a single V adatom on bare AlN(10-10); PBEsol (remark: the same calculation in r2SCAN+rVV10 missed its lab check on metal adatoms); adsorption energy referenced to the isolated gas-phase atom (negative if bound) -3.604 eV
V_Si near the interface of SiO2 on the polar faces of 4H-SiC, model 3, SiO2/4H-SiC(0001) (Si-face), interface 1, depth 0.6 Å in the 4H-SiC, coordinated by 3 C + 1 O; HSE06 (remark: one site in one model; one charge is only metastable; includes a wider rearrangement of the stack; this method missed its lab check); optical transition level for charge -4 → -3 above EV of 4H-SiC 3.17 eV; Franck-Condon relaxation energy in charge state -3 after the vertical transition from -4 0.44 eV; configuration coordinate displacement ΔQ for the -3/-4 transition 1.1 amu^½ Å
a-In–Ga–Zn–O with cation ratio In:Ga:Zn = 1:1:2, O atom (bonded to 1 Ga and 2 Zn; 3.01 Å from the defect) at an O vacancy (charge +2; the missing O was bonded to 2 In and 2 Zn; nearest metals Zn at 1.8 Å, In at 2.3 Å, In at 2.3 Å, Zn at 2.8 Å and Ga at 3.3 Å); r2SCAN (remark: such values missed their lab check; a learned potential made the glass; the sign means little, as η is near 1); ¹⁷O quadrupolar coupling constant C_Q 3.55 MHz; electric field gradient asymmetry parameter 0.95
the reaction Cu(hfac)(vtms)* → Cu(CF3C(O)CC(CF3)O)(vtms)* + H* on Al/Cu-terminated θ-CuAl2(101), hfac: hexafluoroacetylacetonate, vtms: vinyltrimethylsilane, SiC5H12; rev-vdW-DF2 (remark: this method missed its lab check; a much lower path may exist); energy barrier for the surface reaction from the adsorbed initial state 1.75 eV; ETS − E(gas-phase reactant) -0.40 eV
Rh in Fm-3m, cleavage through a sheet of Zn on Rh sites in the (111) plane, 4.0 Zn per nm² or 1 per 4 primitive cells of the plane, neutral cell, cut between atomic planes 2.19 Å apart; RPBE on rescaled r²SCAN geometries (remark: the same calculation in r2SCAN missed its lab check; may be of another magnetic state); change in relaxed ideal work of fracture per Zn atom (energy at the new surface minus that in the bulk, negative if embrittling) -0.38 eV; relative change in relaxed work of separation with respect to the pure crystal -6.4 %
fluorinated (010)-oriented beta-phase Ga2O3, fluorine areal density 11.6×10¹⁴ cm⁻², reaction Ga* + 3 F* + 3 Hacnac(g) → Ga vacancy + Ga(acnac)3(g) + 3 HF(g) (acnac = 4-iminopent-2-en-2-olate) at a top Ga atom (originally bonded to 3 F and 2 O), periodic surface cell, 1.37 nm² in area; r²SCAN+rVV10 (remark: this method missed its lab check on which materials etch; the surface is metastable, as it has a lower form); overall reaction energy, normalized per atom removed 4.16 eV
NH2-functionalized (101) face of α-cristobalite SiO2 (4.9 groups/nm²), band of the symmetric N-H stretch of weakly hydrogen-bonded NH2 bonded to Hf and Si (one mode per cell) at the reacting site after the step N-H* + HfCl4 → N-HfCl3* + HCl, computational cell 1.6 nm² in area; rev-vdW-DF2 (remark: one of several forms of this termination; the product may have lower forms); avg. bond length (stretching bonds) 1.035 Å
a-In–Ga–Zn–O with cation ratio In:Ga:Zn = 2:1:2, O atom (bonded to 3 In and 1 Zn; 3.21 Å from the defect) (the lower in coupling of 2 such) at an O vacancy with one H 2.2 Å away (charge -1; as H on metal; the missing O was bonded to 2 In and 1 Zn; the metals nearest to the vacant site are Zn at 1.7 Å, In at 2.0 Å, In at 2.4 Å, Zn at 2.9 Å and Ga at 3.5 Å); HSE06 on r²SCAN geometries (remark: such values missed their lab check; a learned potential made the glass; metals trap two of the electrons, and in HSE06 such forms are almost never as stable as charge +1; the sign means little, as η is near 1); ¹⁷O quadrupolar coupling constant C_Q 2.24 MHz
wurtzite GaN in P63mc, interstitial Pt, charge +3, spin 1/2, about C1 symmetry, nucleus: Ga with 4 N at 1.93 to 1.98 Å, 4.32 Å from the atom with the most spin; HSE06 (remark: this charge is never the stable one; the isotropic part lacks core polarization); gallium-69 hyperfine parameter along the principal axis of weakest coupling 70.3 MHz; ⁶⁹Ga A-tensor eigenvalue of intermediate magnitude 70.3 MHz; largest-magnitude principal value of the ⁶⁹Ga hyperfine tensor 117 MHz
a-In–Ga–Zn–O with cation ratio In:Ga:Zn = 1:4:1, Ga atom (bonded to 4 O and 1 H; to 5 O without the defect; 1.93 Å from the defect) at an O vacancy holding one H (charge -1; as H on metal; the missing O was bonded to 1 In and 2 Ga; nearest metals Ga at 1.8 Å, Ga at 2.0 Å, In at 2.5 Å, Zn at 3.3 Å and Ga at 3.4 Å); r2SCAN (remark: such values missed their lab check; a learned potential made the glass; it may ionize in a larger cell; metals trap two of the electrons, and in HSE06 such forms are almost never as stable as charge +1; the sign means little, as η is near 1); ⁷¹Ga C_Q -19.1 MHz; electric field gradient asymmetry parameter 0.91
Be/Sn co-doped rocksalt AlN with 12.5% Be and 12.5% Sn on the cation sites, no applied stress, one SQS realization with cell contents Al36Be6Sn6N48; r²SCAN+rVV10; effective coordination of Al atoms 5.8; mean interatomic distance from Al to its bonded neighbors 2.030 Å; effective coordination of Sn atoms 5.9; mean interatomic distance from Sn to its bonded neighbors 2.125 Å; effective coordination of Be atoms 3.0; mean interatomic distance from Be to its bonded neighbors 1.738 Å
gas-phase DEA pathway from VCl3(NCO) to the fragment anion NCO⁻ and its neutral counterpart VCl3; CCSD(T)//ωB97X-D3(BJ) (remark: not checked against measurements; some of this molecule's thresholds have a large triples correction); thermochemical threshold Eth(0 K) -0.14 eV
gaseous ZrCl2(NEt2), name: dichloro(diethylamido)zirconium; binary-encounter-Bethe (BEB) theory on G0W0 levels//ωB97X-D3(BJ) (remark: not checked against measurements); peak total electron-impact ionisation cross-section 25.9 Å²; incident electron energy at maximum ionization cross section 70 eV
monoclinic hafnium dioxide, Nb_Hf–C_O, charge -2, spin 1/2, on the O site with 4 Hf at a mean 2.20 Å, about C1 symmetry, nucleus: Hf with 6 O at 2.08 to 2.29 Å and 1 C at 2.17 Å, 3.88 Å from the atom with the most spin; r²SCAN on HSE06 geometries; spin-up minus spin-down electron count in the atom's Voronoi cell 0.019 electrons
Ge(111), with one F on each top Ge atom, etch step H(g) → H (on the site's neighbour Ge), with the surface's Ge-Ge parted (the first reaction of H• near the Ge-Ge back bond of (*Ge)3GeF), 1.25 nm² cell; HSE06-D3(BJ)//r²SCAN+rVV10 (remark: a state is metallic, and so sensitive to the k-mesh; its electronic state is in doubt; its k-points omit Γ, so the gap may be too wide); calculated band gap of the thin slab with adsorbed products, including surface states 0.00 eV
gas-phase dissociative ionization e⁻ + Zr(SiMe3)(OMe)3 → Zr(OMe)3 + SiMe3⁺ + 2 e⁻; ωB97M-V//ωB97X-D3(BJ) (remark: not checked against measurements); thermochemical threshold Eth(0 K) 8.62 eV
H/Ge(001)-(2×1), H-covered everywhere but the reaction site, reaction GaCl3(g) → GaCl2* + Cl* (dissociative adsorption; GaCl2 goes to the Sn atom and Cl to the Ge atom) at the two atoms of one dimer (bare Ge and bare Sn), slab model with a 2.56 nm² lateral cell; RPBE//r²SCAN+rVV10 (remark: not checked against measurements); precursor-state adsorption energy before reaction (negative = bound) -1.00 eV; reaction energy at the most stable site found, from separated reactants to product -0.98 eV
rutile GeO2 in P42/mnm, Ir on Ge's site, in its lowest form at each charge; HSE06 (remark: not checked against measurements); Ω_rel for q = +1 with EF at the valence-band maximum 4.2 Å³; relaxation volume ΔV_rel of the +1 charge state, Fermi energy at the conduction band edge 12.7 Å³
transition state of the gas-phase abstraction WH2Cp2 + F → WHCp2 + HF, on the doublet potential energy surface; ωB97X-D3(BJ); modulus of the imaginary frequency ω‡ 758 1/cm; internuclear distance R(W–F) of the additional bond between the two reactant fragments 2.69 Å; Mayer bond order of the additional W–F bond between the two reactants 0.33; Hirshfeld charge of the first reactant fragment 0.43 e; fragment spin population of reactant 1 0.84
Si3N4 on polar-face GaN, N dangling bond (backed by two Si and one Ga) (charge -1; 1.3 Å into the amorphous Si3N4 from the interface at the Ga face (0001) of GaN; nearest its centre are N at 0.0 Å, Si at 1.7 Å and Si at 1.8 Å) in a stack; PBEsol on HSE06 geometries (remark: atoms' shifts narrowly missed their lab check; one small model of the interface); defect-induced Si 2p BE shift in the initial-state approximation (one atom, 3.6 Å from the defect center) -0.53 eV
amorphous In-Ga mixed oxide with a molar In-to-Ga ratio of 1:5, Ga atom (bonded to 4 O; 3.53 Å from the defect) at an O vacancy with two H 4.0 and 5.8 Å away (charge +2; as one H on metal and a hydroxyl; the missing O was bonded to 3 Ga; the metals nearest to the vacant site are Ga at 2.1 Å, Ga at 2.2 Å, Ga at 2.6 Å, Ga at 2.8 Å and Ga at 3.0 Å); r2SCAN (remark: such values missed their lab check; a learned potential made the glass; includes a lasting rearrangement of the glass; the sign means little, as η is near 1); ⁷¹Ga C_Q 20.1 MHz; electric field gradient asymmetry parameter 0.97
WO3 (amorphous), reaction W-O + HF → W-F + H-O of one molecule with one W-O bond, product state, one 1.76 Å W–O bond chosen for a low-energy product, attacked W bonded to 5 O, leaving O bonded to 2 W at 126° to the reacting bond; r²SCAN+rVV10 (remark: a learned potential made the glass; its cells are open ones, with large voids; the molecule falls apart with no barrier); partial charge of the attacked tungsten from Bader analysis 3.08 e; q_Bader(leaving O) -1.32 e; Bader charge on the F atom of the molecule -0.64 e; net Bader charge on the transferring H 0.64 e
(100)-oriented β-ZrF4 surface, ligand transfer F* + AlCl(CH3)2 → CH3* + AlFCl(CH3), which hands CH3 to a top Zr atom (originally bonded to 6 F; already with 1 CH3 in place of as many F), periodic surface cell, 1.54 nm² in area; HSE06-D3(BJ)//r²SCAN+rVV10 (remark: r2SCAN+rVV10 missed its lab check on barriers; a barrierless path may exist; a higher saddle may lie on the way; a lower path may exist; the barrier may be largely the molecule's release from another site; the product has a lower form); Ea,overall (largest rise from any state to a later one, incl. desorption) 2.62 eV
β-trisilicon tetranitride, point defect Hg_Si, charge 0, spin 1, about Cs symmetry, nucleus: Si with 4 N at 1.71 to 1.74 Å, 4.19 Å from the atom with the most spin, mean of 2 alike; HSE06; spin-up minus spin-down electron count in the atom's Voronoi cell -0.001 electrons; site-projected net spin of s character (PAW sphere) -0.003 electrons; p-orbital spin population in the atom's PAW sphere -0.006 electrons; Nd↑ − Nd↓ in the atom's PAW sphere 0.005 electrons
Al(CH3)F* → Al(CH3)* + F* on Al/Rh-terminated RhAl(110) with 6.9 Al(CH3)/nm² preadsorbed, slab area 1.01 × 10⁻¹⁴ cm² per cell; optB88-vdW//rev-vdW-DF2 (remark: the same calculation in rev-vdW-DF2 missed its lab check on clean surfaces' barriers; the saddle has no imaginary mode on a rigid slab; the surface itself rearranges; the layer rearranges into a higher form than its reference, and a lower one may exist); transition-state energy relative to that on the clean surface, both referenced to the gas phase 2.23 eV
interstitial H near the interface of amorphous SiO2 on monolayer MoS2, 0.4 Å into the monolayer MoS2 from interface 1, bonded to 1 O at charge +1, bonded to 1 H at charge -1, Fermi level at the VBM of monolayer MoS2, against H2 molecules; HISS (remark: one site in one model; the defect moves or rebonds away from this site; its depth differs with its charge; not checked against measurements); defect formation energy in charge state -1 3.37 eV
As vacancy with 2 added F near the interface of Al2O3 on As-terminated GaAs(001), 0.7 Å into the GaAs from its upper (001) interface with Al2O3, arsenic-terminated (interface 1); r2SCAN (remark: one site in one model; includes a wider rearrangement of the stack; the defect moves or rebonds away from this site; not checked against measurements); passivation reaction energy relative to F2 molecules, with the Fermi level at GaAs midgap (negative if exothermic) -10.59 eV; passivation reaction energy (negative if exothermic) from 2 HF, releasing H2 (Fermi level at mid-gap of GaAs) -4.96 eV
3C-carborundum in F-43m, #216, point defect Mg_Si, total spin moment of 1 μB in the -1 charge state and 0 μB in the -2 charge state; DD-r²SCAN; configuration coordinate displacement ΔQ for the -1/-2 transition 0.82 amu^½ Å; max. atomic displacement, -1/-2 0.08 Å
2×2 Ga adatom structure of clean GaN(000-1), neutral Sn atom on Ga's site, slab model with a 1.05 nm² lateral cell; r²SCAN+rVV10 (remark: the polar slab has an unscreened field; the reference has a trapped carrier, so it depends on that one's depth); Bader charge of the Sn atom (in an adatom's place) 1.26 e; net Bader charge on the Sn atom in the second atomic layer 2.06 e; Bader charge of Sn in layer 4 2.04 e; net Bader charge on the Sn atom in the sixth atomic layer 2.05 e
Al2O3 on 4H-SiC(0001), O atom (bonded to 3 Al at 1.78 to 1.89 Å; 3.2 Å from the defect's centre; 2.8 Å into the amorphous Al2O3 from the interface at the Si face (0001) of 4H-SiC) at an O vacancy (charge 0; 2.9 Å into the amorphous Al2O3 from the interface at the Si face (0001) of 4H-SiC) in a stack; PBEsol ΔSCF on HSE06 geometries (remark: atoms' shifts narrowly missed their lab check; one small model of the interface); O 1s chemical shift relative to the same atom in the absence of the defect 0.21 eV; contribution of initial-state effects to the oxygen 1s XPS shift compared with the same atom without the defect 0.21 eV; final-state (screening) contribution to the O 1s binding energy shift relative to the same atom in the defect-free structure 0.00 eV
a-In–Ga–Zn–O with cation ratio In:Ga:Zn = 1:1:4, Zn atom (bonded to 4 O; 3.41 Å from the defect) at interstitial H (charge +1; as a hydroxyl; nearest metals Zn at 2.4 Å, In at 2.5 Å, Zn at 2.5 Å, In at 2.6 Å and Zn at 2.7 Å); LAK on r²SCAN geometries (remark: such values missed their lab check; a learned potential made the glass; includes a lasting rearrangement of the glass); ⁶⁷Zn quadrupole coupling constant (C_Q) -8.9 MHz
a-In–Ga–Zn–O with cation ratio In:Ga:Zn = 3:2:1, Ga atom (bonded to 4 O at 1.82 to 1.87 Å), defect-free, melt-quenched sample 7; LAK on r²SCAN geometries (remark: such values missed their lab check; a learned potential made the glass; the sign means little, as η is near 1); ⁷¹Ga C_Q 11.4 MHz